Calculations on the (110) surface plane of tetragonal NiZnAl₄ (I4₁/amd) (non-spin-polarized) with r2SCAN yield an E_vac − E_F of 4.51 eV. With r2SCAN, we obtain for the (102) surface plane of tetragonal LiLaBi₂ (P4/nmm) an E_vac − E_F of 3.59 eV. With r2SCAN, we obtain for the (112̄0) surface plane of hexagonal HfZr₄N (P6₃/mmc) an E_vac − E_F of 3.13 eV. With r2SCAN, we obtain for the (202̄1) surface plane of hexagonal CeRh₃B₂ (P6/mmm) an E_vac − E_F of 3.62 eV. Calculations on the (112) surface of ZrPd2Si2 (I4/mmm) with r2SCAN yield an E_vac − E_F of 4.65 eV. With r2SCAN+rVV10, we obtain for the (101̄) surface plane of monoclinic NbTe₃ (P2₁/m) an E_vac − E_F of 4.63 eV. Calculations on the (0001) surface of η-Ti3N2 (R-3m) with r2SCAN yield an E_vac − E_F of 4.80 eV. With r2SCAN, we obtain for the (110) surface plane of tetragonal HfTaN₂ (P4/mmm) an E_vac − E_F of 2.55 eV. With LDA, we obtain for the (33-1) surface of HfZr2O (C2/c) an E_vac − E_F of 3.36 eV. With r2SCAN, we obtain for the (110) surface of Pd2HfGa (Fm-3m) an E_vac − E_F of 4.21 eV. Calculations on the (011) surface plane of monoclinic NiPd₃Si₄ (P2₁/m) (non-spin-polarized) with r2SCAN yield an E_vac − E_F of 4.75 eV. Calculations on the (111) surface plane of cubic ZrRu₃C (Pm3̄m) with r2SCAN yield an E_vac − E_F of 5.01 eV. With r2SCAN, we obtain for the (0001) surface of Ti2NbMo2 (R-3m) an E_vac − E_F of 3.68 eV. With r2SCAN, we obtain for the (11-20) surface of Ir2AlGe2 (P-3m1) an E_vac − E_F of 4.88 eV. Calculations on the (112) surface of LaRhIn2 (Cmcm) with r2SCAN yield an E_vac − E_F of 3.74 eV. Calculations on the (101̄2) surface plane of hexagonal CeIr₃B₂ (P6/mmm) with r2SCAN yield an E_vac − E_F of 3.90 eV.